lead hexaaluminate (PbAl12O19) (space group P6_3/mmc, hexagonal) | r²SCAN | calculated band gap 5.1 eV
BaErCu3Zn (space group P3m1, trigonal), face: (0 0 1) | a learned potential, on slabs that it relaxed and DFT didn't | mean surface energy of the equilibrium shape, from slabs that a learned potential relaxed and DFT didn't 1.01 J/m² | share of the equilibrium shape on its main form of face, from slabs that a learned potential relaxed and DFT didn't 22 % | flatness of the equilibrium shape, from slabs that a learned potential relaxed and DFT didn't 1.22 | elongation of the equilibrium shape, from slabs that a learned potential relaxed and DFT didn't 1 | sphericity of the equilibrium shape, from slabs that a learned potential relaxed and DFT didn't 0.96 | share of the equilibrium shape on {001}, from slabs that a learned potential relaxed and DFT didn't 14 %
H/Si1Ge1Si2/H stack (strain −2.5%, 2.2E13 electrons/cm²) | VASP (PBE, rigid bands) | Stark shift of the gap 58 meV | gate voltage 2.80 V | capacitance-equivalent thickness 1.73 nm
Dy3Cu4Ge4 (space group Immm, orthorhombic), (121) surface plane | r²SCAN | surface energy 1.3 J/m2
CeRh2Si2 (space group I4/mmm), (103) surface | PBE | work function 3.8 eV
m-gallium(II) telluride | HSE06+D3 | energy of formation -0.4 eV/atom; vs measured: formation enthalpy = -78 kJ/mol, or -0.40421 eV/atom (298 K, calorimetry)
actinium oxybromide (AcOBr) (space group P4/nmm, tetragonal) | r²SCAN | density 7.61 g/cm³ | energy above competing phases -189 meV/atom | cohesive energy 5.87 eV/atom; vs measured: density = 7.89 g/cm³ (tetragonal)
ordered CuI0.5Br0.5 (space group P4/nmm, tetragonal) | HSE06+D3 | net moment 0.0 μB/atom